rev-vdW-DF2 gives multilayer MoS2 (layers: 5, stacking: AbA BaB AcA BaB AbA) (bottom-up stacking notation, uppercase anions) (remark: not checked against measurements) a valence-band maximum (VBM) vs. vacuum above the slab of -5.503 eV and a conduction-band minimum (CBM) measured from the upper-surface vacuum level of -4.570 eV.
rev-vdW-DF2 gives few-layer WSe2 (5 layers, stacking order AbA-BcB-AbA-BaB-AcA) (bottom-up stacking notation, uppercase anions) (remark: not checked against measurements) a valence-band maximum (VBM) vs. vacuum above the slab of -5.123 eV and a conduction-band minimum (CBM) measured from the upper-surface vacuum level of -4.077 eV.
rev-vdW-DF2 with spin-orbit coupling predicts that a parallel heterobilayer of HfS2 on ZrS2 with AbC BcA stacking (stacking order: bottom → top, anions: uppercase, in-plane lattices: strained to match) (remark: not checked against measurements) has a zone-center VBM energy with the top-side vacuum level set to zero of -6.459 eV, a fraction of the VBM probability density in layer 1 from the bottom of 40 %, a fraction of the VBM probability density in layer 2 from the bottom of 60 %, a conduction band minimum at M relative to the top vacuum level of -5.556 eV, a wavefunction weight on layer 1 from the bottom at the conduction band edge E_c of 79 % and a wavefunction weight on layer 2 from the bottom at the conduction band edge E_c of 21 %.
HSE06 on r²SCAN+rVV10 geometries predicts that a parallel bilayer of GaSe-type AlTe on InSe in AbbA BccB stacking (sites lettered from the bottom, anions in capitals, strained to a common lattice) (remark: not checked against measurements) has a VBM energy at 0.19 of the way from Γ to K, with the vacuum level above the slab set to zero of -5.680 eV, a fraction of the VBM probability density in layer 1 from the bottom of 23 %, a fraction of the VBM probability density in layer 2 from the bottom of 77 %, a Γ-valley conduction band edge E_c relative to the vacuum level on the upper side of -4.023 eV, a wavefunction weight on layer 1 from the bottom at the conduction band edge E_c of 92 % and a wavefunction weight on layer 2 from the bottom at the conduction band edge E_c of 8 %.
HSE06 on r²SCAN+rVV10 geometries gives monolayer α-In2Se3 (tetrahedral side down) atop monolayer α-In2Se3 (tetrahedral side up) in the AcBbA BcCaB arrangement (anion sites in capitals, lowest plane first, at a biaxial strain of -2%) (remark: not checked against measurements; a layer's own planes slip at some shifts, so it may keep its form only by symmetry) a top of the valence band at 0.22 of the distance from Γ to M referred to the vacuum level above of -6.814 eV, a fraction of the VBM probability density in layer 1 from the bottom of 4 %, a fraction of the VBM probability density in layer 2 from the bottom of 96 %, a Γ-valley conduction band edge E_c relative to the vacuum level on the upper side of -5.495 eV, a wavefunction weight on layer 1 from the bottom at the conduction band edge E_c of 49 % and a wavefunction weight on layer 2 from the bottom at the conduction band edge E_c of 51 %.
r2SCAN meta-GGA gives an SnS-type monolayer of GeS (at +2% strain along the armchair axis with the other axis held, relaxed from a polar start) (remark: not checked against measurements) a valence-band maximum (VBM) vs. vacuum above the slab of -5.396 eV and a conduction-band minimum (CBM) measured from the upper-surface vacuum level of -3.300 eV.
r²SCAN+rVV10 gives a 5-layer stack of WS2 in AbA BcB CaC AcA CbC stacking (bottom-up stacking notation, uppercase anions) (remark: not checked against measurements) a zone-center VBM energy with the top-side vacuum level set to zero of -5.391 eV, a fraction of the VBM probability density in layer 1 from the bottom of 2 %, a fraction of the VBM probability density in layer 2 from the bottom of 17 %, a fraction of the VBM probability density in layer 3 from the bottom of 36 %, a fraction of the VBM probability density in layer 4 from the bottom of 34 % and a fraction of the VBM probability density in layer 5 from the bottom of 10 %.
rev-vdW-DF2 with spin-orbit coupling gives a 5-layer stack of BN in Ab Ca Ab Ca Ab stacking (bottom-up stacking notation, uppercase anions) (remark: not checked against measurements) a valence band edge E_v(K) relative to the vacuum above the top surface of -5.945 eV, a fraction of the VBM probability density in layer 1 from the bottom of 0.00 %, a fraction of the VBM probability density in layer 2 from the bottom of 50 %, a fraction of the VBM probability density in layer 3 from the bottom of 0.00 %, a fraction of the VBM probability density in layer 4 from the bottom of 50 % and a fraction of the VBM probability density in layer 5 from the bottom of 0.00 %.
HSE06 on r²SCAN+rVV10 geometries gives 1L H-WSTe (Te-W-S, Te side down) on 1L MoSe2 in the AbA CaC configuration (stacking order: bottom → top, anions: uppercase, in-plane lattices: strained to match) (remark: not checked against measurements) a zone-center VBM energy with the top-side vacuum level set to zero of -6.160 eV, a fraction of the VBM probability density in layer 1 from the bottom of 2 %, a fraction of the VBM probability density in layer 2 from the bottom of 98 %, a conduction band minimum at K relative to the top vacuum level of -5.297 eV, a wavefunction weight on layer 1 from the bottom at the conduction band edge E_c of 100 % and a wavefunction weight on layer 2 from the bottom at the conduction band edge E_c of 0.00 %.
optB86b-vdW gives a 3-layer stack of MoSi2N4 in AbBcBbA BcCaCcB CbBaBbC stacking (bottom-up stacking notation, uppercase anions) (remark: not checked against measurements) a valence-band maximum (VBM) vs. vacuum above the slab of -5.389 eV and a conduction-band minimum (CBM) measured from the upper-surface vacuum level of -3.791 eV.
optB86b-vdW predicts that a 3-layer stack of H-MoTe2 in AbA CaC AbA stacking (sites lettered from the bottom, anions in capitals) (remark: not checked against measurements) has a valence-band maximum (VBM) vs. vacuum above the slab of -5.016 eV and a conduction-band minimum (CBM) measured from the upper-surface vacuum level of -4.093 eV.
HSE06 on r²SCAN+rVV10 geometries gives an antiparallel bilayer of GaSe-type AlS on H-MoTe2 in AbA CbbC stacking (stacking order: bottom → top, anions: uppercase, in-plane lattices: strained to match) (remark: not checked against measurements) a valence band edge E_v(K) relative to the vacuum above the top surface of -5.135 eV, a fraction of the VBM probability density in layer 1 from the bottom of 100 %, a fraction of the VBM probability density in layer 2 from the bottom of 0.00 %, a conduction band minimum at M relative to the top vacuum level of -3.953 eV, a wavefunction weight on layer 1 from the bottom at the conduction band edge E_c of 3 % and a wavefunction weight on layer 2 from the bottom at the conduction band edge E_c of 97 %.
r²SCAN+rVV10 predicts that a bilayer of WSSe (Se-W-S from the bottom) on MoSSe (S-Mo-Se from the bottom) in AbA CaC stacking (stacking order: bottom → top, anions: uppercase, in-plane lattices: strained to match) (remark: not checked against measurements) has a zone-center VBM energy with the top-side vacuum level set to zero of -5.888 eV, a fraction of the VBM probability density in layer 1 from the bottom of 35 %, a fraction of the VBM probability density in layer 2 from the bottom of 65 %, a conduction band minimum at K relative to the top vacuum level of -4.488 eV, a wavefunction weight on layer 1 from the bottom at the conduction band edge E_c of 100 % and a wavefunction weight on layer 2 from the bottom at the conduction band edge E_c of 0.00 %.
optB86b-vdW predicts that a 3-layer stack of InSe in AbbA BccB AbbA stacking (bottom-up stacking notation, uppercase anions) (remark: not checked against measurements) has a valence-band maximum (VBM) vs. vacuum above the slab of -5.674 eV and a conduction-band minimum (CBM) measured from the upper-surface vacuum level of -4.882 eV.
DFT (PBEsol) gives a single-layer NbOI2 sheet with the NbOI2-type lattice (relaxed from an initially polar configuration at a biaxial strain of +2%) (remark: not checked against measurements) a valence-band maximum (VBM) vs. vacuum above the slab of -5.218 eV and a conduction-band minimum (CBM) measured from the upper-surface vacuum level of -4.397 eV.
r²SCAN+rVV10 predicts that an NbOI2-type monolayer of NbOCl2 (at +4% biaxial strain, relaxed from a polar start) (remark: not checked against measurements) has a valence band maximum relative to the vacuum above (at X) of -6.102 eV and a conduction band minimum at Y relative to the top vacuum level of -4.808 eV.
HSE06 on r²SCAN+rVV10 geometries predicts that the AbbA CaB stacking configuration of the parallel SnS2-on-GaSe bilayer (stacking order: bottom → top, anions: uppercase, in-plane lattices: strained to match) (remark: not checked against measurements) has a VBM energy at 0.24 of the way from Γ to K, with the vacuum level above the slab set to zero of -6.330 eV, a fraction of the VBM probability density in layer 1 from the bottom of 94 %, a fraction of the VBM probability density in layer 2 from the bottom of 6 %, a conduction band minimum at M relative to the top vacuum level of -5.046 eV, a wavefunction weight on layer 1 from the bottom at the conduction band edge E_c of 1 % and a wavefunction weight on layer 2 from the bottom at the conduction band edge E_c of 99 %.
r2SCAN meta-GGA predicts that an SnS-type monolayer of SnSe (at -2% biaxial strain, relaxed from a polar start) (remark: not checked against measurements) has a valence-band maximum (VBM) vs. vacuum above the slab of -4.524 eV and a conduction-band minimum (CBM) measured from the upper-surface vacuum level of -3.284 eV.
DFT-LDA gives a WS2-on-WS2-on-MoS2 trilayer whose layers occupy AbA, CaC and AbA sites (stacking order: bottom → top, anions: uppercase, in-plane lattices: strained to match) (remark: not checked against measurements) a valence-band maximum (VBM) vs. vacuum above the slab of -5.412 eV and a conduction-band minimum (CBM) measured from the upper-surface vacuum level of -4.364 eV.
HSE06 on r²SCAN+rVV10 geometries gives a bilayer of H-MoSTe (Te-Mo-S from the bottom) on MoSe2 in AbA BaB stacking (sites lettered from the bottom, anions in capitals, strained to a common lattice) (remark: not checked against measurements) a zone-center VBM energy with the top-side vacuum level set to zero of -6.368 eV, a fraction of the VBM probability density in layer 1 from the bottom of 2 %, a fraction of the VBM probability density in layer 2 from the bottom of 98 %, a conduction band minimum at K relative to the top vacuum level of -5.421 eV, a wavefunction weight on layer 1 from the bottom at the conduction band edge E_c of 100 % and a wavefunction weight on layer 2 from the bottom at the conduction band edge E_c of 0.00 %.
optB86b-vdW predicts that a bilayer of α-In2Se3-type In2S3 (fourfold side up) on α-In2Se3-type In2S3 (fourfold side down) in AbBcA BcAaB stacking (sites lettered from the bottom, anions in capitals) (remark: not checked against measurements) has a valence-band maximum (VBM) vs. vacuum above the slab of -5.582 eV and a conduction-band minimum (CBM) measured from the upper-surface vacuum level of -4.667 eV.
rev-vdW-DF2 with spin-orbit coupling predicts that an antiparallel two-layer stack with HfS2 below, PtS2 above and atomic planes ordered AbC AcB from the bottom up (stacking order: bottom → top, anions: uppercase, in-plane lattices: strained to match) (remark: not checked against measurements) has a VBM energy at 0.27 of the way from Γ to K, with the vacuum level above the slab set to zero of -6.335 eV, a fraction of the VBM probability density in layer 1 from the bottom of 19 %, a fraction of the VBM probability density in layer 2 from the bottom of 81 %, a conduction band minimum at M relative to the top vacuum level of -5.455 eV, a wavefunction weight on layer 1 from the bottom at the conduction band edge E_c of 99 % and a wavefunction weight on layer 2 from the bottom at the conduction band edge E_c of 1 %.
HSE06 on r²SCAN+rVV10 geometries predicts that a 4-layer stack of MoSe2 in AbA CaC AcA CbC stacking (sites lettered from the bottom, anions in capitals) (remark: not checked against measurements) has a zone-center VBM energy with the top-side vacuum level set to zero of -5.483 eV, a fraction of the VBM probability density in layer 1 from the bottom of 11 %, a fraction of the VBM probability density in layer 2 from the bottom of 39 %, a fraction of the VBM probability density in layer 3 from the bottom of 39 %, a fraction of the VBM probability density in layer 4 from the bottom of 11 % and a CBM energy at 0.56 of the distance from Γ to K, referenced to the top-surface vacuum level of -3.944 eV.
optB86b-vdW predicts that an antiparallel stack of one upper PtS2 layer and one lower GaS layer with the AbbA BaC stacking pattern (stacking order: bottom → top, anions: uppercase, in-plane lattices: strained to match) (remark: not checked against measurements) has a valence-band maximum (VBM) vs. vacuum above the slab of -6.207 eV and a conduction-band minimum (CBM) measured from the upper-surface vacuum level of -4.755 eV.
HSE06 on r²SCAN+rVV10 geometries gives a bilayer of α-In2Se3-type Ga2S3 (fourfold side down) in AbBcA BaAcB stacking (bottom-up stacking notation, uppercase anions) (remark: not checked against measurements) a top of the valence band at 0.31 of the distance from Γ to M referred to the vacuum level above of -7.507 eV, a fraction of the VBM probability density in layer 1 from the bottom of 0.00 %, a fraction of the VBM probability density in layer 2 from the bottom of 100 %, a conduction band minimum at M relative to the top vacuum level of -6.382 eV, a wavefunction weight on layer 1 from the bottom at the conduction band edge E_c of 99 % and a wavefunction weight on layer 2 from the bottom at the conduction band edge E_c of 1 %.
HSE06 on r²SCAN+rVV10 geometries predicts that a vertical stack of monolayer HfS2 (top) and polar monolayer CuInP2S6 (bottom) (commensurate √3×√3/1×1 stack, 30° relative rotation, matching strain applied to the polar layer, its dipole moment directed towards HfS2, which faces its copper side) (remark: not checked against measurements) has a valence band maximum relative to the vacuum above (at K in the supercell's folded zone) of -6.568 eV, a fraction of the VBM probability density in layer 1 from the bottom of 100 %, a fraction of the VBM probability density in layer 2 from the bottom of 0.00 %, a conduction band minimum relative to the vacuum above (at M in the supercell's folded zone) of -4.939 eV, a wavefunction weight on layer 1 from the bottom at the conduction band edge E_c of 1 % and a wavefunction weight on layer 2 from the bottom at the conduction band edge E_c of 99 %.
rev-vdW-DF2 with spin-orbit coupling predicts that a vertical stack of monolayer BN (top) and polar monolayer CuInP2Se6 (bottom) (√7×√7 BN on the Cu-free side of the 1×1 polar layer, rotated 19°, polar layer strained to match and polarized away from the interface) (remark: not checked against measurements) has a valence band maximum relative to the vacuum above (at Γ in the supercell's folded zone) of -5.867 eV, a fraction of the VBM probability density in layer 1 from the bottom of 100 %, a fraction of the VBM probability density in layer 2 from the bottom of 0.00 %, a vacuum-aligned CBM (top-surface vacuum, supercell Γ) of -5.174 eV, a wavefunction weight on layer 1 from the bottom at the conduction band edge E_c of 100 % and a wavefunction weight on layer 2 from the bottom at the conduction band edge E_c of 0.00 %.
optB86b-vdW predicts that an antiparallel two-layer stack with HfS2 below, PtSe2 above and atomic planes ordered AbC BaC from the bottom up (stacking order: bottom → top, anions: uppercase, in-plane lattices: strained to match) (remark: not checked against measurements) has a valence-band maximum (VBM) vs. vacuum above the slab of -5.711 eV and a conduction-band minimum (CBM) measured from the upper-surface vacuum level of -5.370 eV.
rev-vdW-DF2 with spin-orbit coupling gives a parallel bilayer of boron phosphide on WS2 in AbA Bc stacking (stacking order: bottom → top, anions: uppercase, in-plane lattices: strained to match) (remark: not checked against measurements) a valence band edge E_v(K) relative to the vacuum above the top surface of -5.310 eV, a fraction of the VBM probability density in layer 1 from the bottom of 2 %, a fraction of the VBM probability density in layer 2 from the bottom of 98 %, a conduction band minimum at K relative to the top vacuum level of -4.460 eV, a wavefunction weight on layer 1 from the bottom at the conduction band edge E_c of 13 % and a wavefunction weight on layer 2 from the bottom at the conduction band edge E_c of 87 %.
r²SCAN+rVV10 gives an antiparallel bilayer of HfS2 on H-MoTe2 in AbA CbA stacking (stacking order: bottom → top, anions: uppercase, in-plane lattices: strained to match) (remark: not checked against measurements; rough, as the gap is nearly or fully closed) a valence band edge E_v(K) relative to the vacuum above the top surface of -5.290 eV, a fraction of the VBM probability density in layer 1 from the bottom of 100 %, a fraction of the VBM probability density in layer 2 from the bottom of 0.00 %, a conduction band minimum at M relative to the top vacuum level of -5.189 eV, a wavefunction weight on layer 1 from the bottom at the conduction band edge E_c of 3 % and a wavefunction weight on layer 2 from the bottom at the conduction band edge E_c of 97 %.
rev-vdW-DF2 with spin-orbit coupling predicts that monolayer InSe on a polar monolayer of α-In2Se3-type Al2Te3 (1×1 on 1×1 cells, the polar layer strained to fit, the polar layer's dipole towards InSe, which lies on its fourfold side) (remark: not checked against measurements; rough, as the gap is nearly or fully closed) has a zone-center VBM energy with the top-side vacuum level set to zero of -4.590 eV, a fraction of the VBM probability density in layer 1 from the bottom of 17 %, a fraction of the VBM probability density in layer 2 from the bottom of 83 %, a Γ-valley conduction band edge E_c relative to the vacuum level on the upper side of -4.589 eV, a wavefunction weight on layer 1 from the bottom at the conduction band edge E_c of 100 % and a wavefunction weight on layer 2 from the bottom at the conduction band edge E_c of 0.00 %.